r²SCAN run on amorphous Ga-Zn mixed oxide with a molar Ga-to-Zn ratio of 5:1, Ga atom (bonded to 4 O; 2.95 Å from the defect) at interstitial H (charge +1; as a hydroxyl; nearest metals Ga at 2.3 Å, Zn at 2.3 Å, Ga at 2.7 Å, Ga at 3.0 Å and Ga at 3.6 Å) (remark: such values missed their lab check; a learned potential made the glass) finished: quadrupole coupling C_Q of ⁷¹Ga = 22.0 MHz, field-gradient asymmetry η = 0.61
r2SCAN with semicore states run on amorphous Ga2O3, Ga atom (bonded to 4 O at 1.80 to 1.83 Å), defect-free, quenched sample 7 (remark: such values missed their lab check; a learned potential made the glass) finished: quadrupole coupling C_Q of ⁷¹Ga = 14.8 MHz
LAK on r2SCAN geometries run on amorphous oxide with a metal composition of In:Ga:Zn = 2:1:3, Ga atom (bonded to 4 O; 2.63 Å from the defect) at interstitial H (charge -1; as a hydroxyl; nearest metals Ga at 2.3 Å, Zn at 2.6 Å, Ga at 2.6 Å, In at 2.8 Å and In at 2.8 Å) (remark: such values missed their lab check; a learned potential made the glass; metals trap two of the electrons, and in HSE06 such forms are almost never as stable as charge +1; includes a lasting rearrangement of the glass) finished: quadrupole coupling C_Q of ⁷¹Ga = 9.4 MHz
r2SCAN with semicore states run on amorphous In-Ga oxide (In:Ga = 1:5), Ga atom (bonded to 5 O at 1.87 to 2.20 Å), defect-free, quenched sample 8 (remark: such values missed their lab check; a learned potential made the glass) finished: quadrupole coupling C_Q of ⁷¹Ga = -15.1 MHz
LAK on r2SCAN geometries run on amorphous In-Ga oxide (In:Ga = 2:1), Ga atom (bonded to 5 O; 3.19 Å from the defect) at interstitial H (charge -1; as a hydroxyl; nearest metals In at 2.4 Å, In at 2.5 Å, In at 2.5 Å, In at 2.9 Å and Ga at 3.2 Å) (remark: such values missed their lab check; a learned potential made the glass; it may ionize in a larger cell; metals trap two of the electrons, and in HSE06 such forms are almost never as stable as charge +1; includes a lasting rearrangement of the glass) finished: quadrupole coupling C_Q of ⁷¹Ga = -13.6 MHz
LAK on r2SCAN geometries run on amorphous In-Ga-Zn oxide (In:Ga:Zn = 2:3:1), Ga atom (with a share of the trapped electrons; neighbours O at 1.84, 1.96 and 2.15 Å; nearest metal In at 2.84 Å; 1.49 Å from the defect) at an O vacancy (charge 0; the missing O was bonded to 1 In and 2 Ga; nearest metals Ga at 1.5 Å, In at 1.9 Å, Ga at 2.4 Å, Ga at 3.3 Å and Ga at 3.7 Å) (remark: such values missed their lab check; a learned potential made the glass) finished: quadrupole coupling C_Q of ⁷¹Ga = -36.6 MHz, field-gradient asymmetry η = 0.83
r²SCAN run on amorphous In-Ga mixed oxide with a molar In-to-Ga ratio of 1:2, Ga atom (bonded to 5 O; 3.52 Å from the defect) at interstitial H (charge -1; as H on metal; nearest metals In at 1.8 Å, Ga at 1.9 Å, Ga at 2.6 Å, In at 2.7 Å and Ga at 3.2 Å) (remark: such values missed their lab check; a learned potential made the glass; usually not the lowest form at this charge) finished: quadrupole coupling C_Q of ⁷¹Ga = -10.8 MHz, field-gradient asymmetry η = 0.44
LAK on r2SCAN geometries run on amorphous Ga-Zn mixed oxide with a molar Ga-to-Zn ratio of 2:1, Ga atom (bonded to 4 O; 3.57 Å from the defect) at an O vacancy (charge 0; the missing O was bonded to 3 Ga; nearest metals Ga at 1.6 Å, Ga at 1.7 Å, Zn at 3.4 Å, Zn at 3.4 Å and Ga at 3.5 Å) (remark: such values missed their lab check; a learned potential made the glass; includes a lasting rearrangement of the glass) finished: quadrupole coupling C_Q of ⁷¹Ga = -23.9 MHz
LAK on r2SCAN geometries run on amorphous In-Ga-Zn oxide (In:Ga:Zn = 1:1:2), Ga atom (neighbours O at 1.81, 1.84 and 1.85 Å; H at 1.69 Å; nearest metal Zn at 2.87 Å; 1.69 Å from the defect) at an O vacancy with one H 3.4 Å away (charge -1; as H on metal; the missing O was bonded to 1 Ga and 3 Zn; the metals nearest to the vacant site are Zn at 1.5 Å, Ga at 1.6 Å, Zn at 2.8 Å, Zn at 3.3 Å and Zn at 3.4 Å) (remark: such values missed their lab check; a learned potential made the glass; metals trap two of the electrons, and in HSE06 such forms are almost never as stable as charge +1; the sign means little, as η is near 1) finished: quadrupole coupling C_Q of ⁷¹Ga = -16.0 MHz, field-gradient asymmetry η = 0.90
r2SCAN with semicore states run on amorphous In-Ga mixed oxide with a molar In-to-Ga ratio of 1:1, Ga atom (bonded to 4 O at 1.84 to 1.92 Å), defect-free, melt-quenched sample 6 (remark: such values missed their lab check; a learned potential made the glass) finished: quadrupole coupling C_Q of ⁷¹Ga = -14.7 MHz
r²SCAN run on low-density a-InGaZnO4 (ρ = 5.53 g/cm³), Ga atom (bonded to 4 O; 2.77 Å from the defect) at interstitial H (charge -1; as H on metal; nearest metals Ga at 1.5 Å, Ga at 2.7 Å, Ga at 2.8 Å, Ga at 3.2 Å and Zn at 3.3 Å) (remark: such values missed their lab check; a learned potential made the glass; usually not the lowest form at this charge; includes a lasting rearrangement of the glass) finished: quadrupole coupling C_Q of ⁷¹Ga = 17.2 MHz, field-gradient asymmetry η = 0.85
r²SCAN run on amorphous oxide with a metal composition of In:Ga:Zn = 1:4:1, Ga atom (bonded to 4 O; 2.89 Å from the defect) at an O vacancy with one H 2.6 Å away (charge -1; as H on metal; the missing O was bonded to 1 In and 2 Ga; the metals nearest to the vacant site are Ga at 1.4 Å, In at 1.9 Å, Ga at 2.1 Å, Zn at 3.1 Å and Ga at 3.4 Å) (remark: such values missed their lab check; a learned potential made the glass; metals trap two of the electrons, and in HSE06 such forms are almost never as stable as charge +1) finished: quadrupole coupling C_Q of ⁷¹Ga = 15.5 MHz, field-gradient asymmetry η = 0.69
LAK on r2SCAN geometries run on amorphous Ga-Zn mixed oxide with a molar Ga-to-Zn ratio of 1:2, Ga atom (with a share of the trapped electrons; neighbours O at 1.86, 1.93 and 2.00 Å; nearest metal Zn at 2.60 Å; 1.72 Å from the defect) at an O vacancy (charge 0; the missing O was bonded to 1 Ga and 3 Zn; nearest metals Zn at 1.5 Å, Ga at 1.7 Å, Zn at 2.2 Å, Zn at 2.2 Å and Zn at 3.3 Å) (remark: such values missed their lab check; a learned potential made the glass) finished: quadrupole coupling C_Q of ⁷¹Ga = 23.3 MHz, field-gradient asymmetry η = 0.41
HSE06 on r2SCAN geometries run on amorphous oxide with a metal composition of In:Ga:Zn = 3:1:1, Ga atom (bonded to 5 O; 3.36 Å from the defect) at an O vacancy holding two H (charge 0; as two H on metals; the missing O was bonded to 2 In and 1 Ga; nearest metals In at 1.8 Å, Ga at 2.0 Å, In at 2.9 Å, Zn at 3.1 Å and In at 3.3 Å) (remark: such values missed their lab check; a learned potential made the glass; includes a lasting rearrangement of the glass) finished: quadrupole coupling C_Q of ⁷¹Ga = -18.1 MHz
HSE06 on r2SCAN geometries run on amorphous Ga-Zn mixed oxide with a molar Ga-to-Zn ratio of 1:1, Ga atom (bonded to 4 O; 2.39 Å from the defect) at interstitial H (charge +1; as a hydroxyl; nearest metals Ga at 2.4 Å, Ga at 2.5 Å, Ga at 2.6 Å, Zn at 2.9 Å and Zn at 3.1 Å) (remark: such values missed their lab check; a learned potential made the glass; includes a lasting rearrangement of the glass) finished: quadrupole coupling C_Q of ⁷¹Ga = -26.9 MHz
r2SCAN with semicore states run on amorphous oxide with a metal composition of In:Ga:Zn = 1:2:1, Ga atom (bonded to 4 O at 1.82 to 1.85 Å), defect-free, melt-quenched sample 8 (remark: such values missed their lab check; a learned potential made the glass) finished: quadrupole coupling C_Q of ⁷¹Ga = 14.6 MHz